- trigonal C$_{7}$H$_{3}$N$_{2}$NaO$_{6}$ (space group P3$_{1}$21): r2SCAN+rVV10 and r2SCAN largest thin-film piezoelectric coefficient e$_{31}$,f 0.06 C m⁻², energy harvesting figure of merit in the optimum orientation 0.09 GPa
- La2BiO5 (space group C2): r2SCAN meta-GGA largest thin-film piezoelectric coefficient e$_{31}$,f 0.52 C m⁻², energy harvesting figure of merit in the optimum orientation 2.2 GPa
- SnSb2Se5 (space group P1): r2SCAN+rVV10 and r2SCAN largest thin-film piezoelectric coefficient e$_{31}$,f 0.36 C m⁻², energy harvesting figure of merit in the optimum orientation 1.1 GPa
- orthorhombic Ba$_{5}$In$_{4}$Te$_{4}$S$_{7}$ (space group Imm2): r2SCAN+rVV10 and r2SCAN largest thin-film piezoelectric coefficient e$_{31}$,f 0.30 C m⁻², energy harvesting figure of merit in the optimum orientation 0.9 GPa